First-principles data

tetragonal Sr2CaMgF8 [I4/mmm] / PBE0 (remark: doubtful: it includes the strain energy of another functional's geometry) / mixing energy relative to SrCaF4 and SrMgF4 in the P4/mmm structure 4.381 meV/atom